Formula & Symmetry & Functional & Maximum static nonlinear optical coefficient d over all directions for parallel polarisations [pm/V] & Powder d_eff in the static limit [pm/V] \\
\hline
F5 O2 Pb2 V1 & No. 2 & the static χ⁽²⁾, static, by perturbation theory & 0.00 & 0.00 \\
suolunite (Ca2Si2O5(OH)2·H2O) & - & r2SCAN, static, by perturbation theory & 0.80 & 0.49 \\
Nb2 O9 Sr3 Zn1 & No. 164 & the static χ⁽²⁾, static, by perturbation theory & 0.00 & 0.00 \\
RbZnVO4 & P21/c & the static χ⁽²⁾, static, by perturbation theory & 0.00 & 0.00 \\